Computed values

the study of adsorption in HSE06 (starting from r2SCAN+rVV10's structures) gives the (1 0 -1) surface plane of alpha-bismuth(I) bromide in C2/m, no. 12 an adsorption energy of CO by HSE06 of 0.00 eV.
the study of adsorption in HSE06 (starting from r2SCAN+rVV10's structures) gives the (100) surface of Ag3InF7 in Cm an adsorption energy of CO by HSE06 of -0.42 eV.
the study of adsorption in HSE06 (starting from r2SCAN's structures) predicts that the (0 1 0) surface plane of orthorhombic YZr3Ir2 in Pmc21, no. 26 has an adsorption energy of CO by HSE06 of -2.514 eV.
the study of adsorption in HSE06 (starting from r2SCAN+rVV10's structures) gives the (1 0 0) surface plane of cubic ordered Mg0.75Zn0.25Te in P-43m, no. 215 an adsorption energy of CO by HSE06 of -0.23 eV.
the study of adsorption in HSE06 (starting from r2SCAN's structures) predicts that the (100) surface of MgBeSn2P4 in I-4 has an adsorption energy of CO by HSE06 of -0.85 eV.
the study of adsorption in HSE06 (starting from r2SCAN's structures) gives the (1 0 0) surface plane of tetragonal Cu2BeGeTe4 in I-4, no. 82 an adsorption energy of CO by HSE06 of -0.85 eV.
the study of adsorption in HSE06 (starting from r2SCAN's structures) gives the (1 1 1) surface plane of cubic Ba2CaMoO6 in Fm-3m, no. 225 (slab: large) an adsorption energy of CO by HSE06 of -1.39 eV.
the study of adsorption in HSE06 (starting from r2SCAN+rVV10's structures) predicts that the (0 1 0) surface plane of monoclinic MgCd2Te3 in Cc, no. 9 has an adsorption energy of CO by HSE06 of -0.36 eV.